Simulation summary

crystal  system  method  remark  log10 of the diffusion pre-exponential factor D0 in cm²/s, charge state +1, 100 to 400 °C
H_i in amorphous InGaZnO4 with a low mass density of 5.53 g/cm³  N = 168 atoms, sample 8  HSE06 + transition-state theory with r2SCAN prefactors  a learned potential made the glass; the activation energy is too high, to judge by measurements  -1.2